Calculated properties

According to HSE06 hybrid DFT, a substitutional Mn impurity (Mn_{Cr}) (14-fold site) in A15 Cr (1 in 32) has a DOS within ~0.4 eV of E_F of 0.407 states/eV per atom.